Computed values

r²SCAN-D4/SMD//B3LYP-D4 predicts that the reaction of H3PO4 with SiF3–N(CH3)SiH3 (model compound for SiCN) that cleaves the Si–N linkage in aqueous solution (3 additional explicit H₂O, etchant at 1 mol L⁻¹, associative reaction path) (remark: this method missed its lab check) has a ΔG of the reactant complex vs. separated reactants (25 °C) of 27.6 kJ mol⁻¹, a G_rel of the 1st TS (forming Si–O bond, 25 °C, zero at separated reactants) of 33.5 kJ mol⁻¹, a relative Gibbs energy of intermediate 1 (adduct, 25 °C, separated reactants = 0) of 13.1 kJ mol⁻¹, a Gibbs free energy of the second transition state (H transfer) relative to the separated reactants at 25 °C of 20.0 kJ mol⁻¹, a Gibbs free energy change from the separated reactants to the second intermediate, an adduct, at 25 °C of -20.9 kJ mol⁻¹ and a Gibbs free energy of TS3 (Si-O bond formation) relative to the separated reactants at 25 °C of 8.3 kJ mol⁻¹.